First-principles data

[r²SCAN+rVV10] HfO6Sn2Zr [P2_1/m]: D_calc = 6.83 g/cm³, energy above the lowest-energy combination of other phases = 234 meV atom⁻¹, energy of cohesion = 6.32 eV atom⁻¹
[r2SCAN] B2Ru5 [P6_3/mmc]: D_calc = 10.76 g/cm³, energy above the lowest-energy combination of other phases = 102 meV atom⁻¹, energy of cohesion = 6.37 eV atom⁻¹, DOS at EF = 0.57 per eV per atom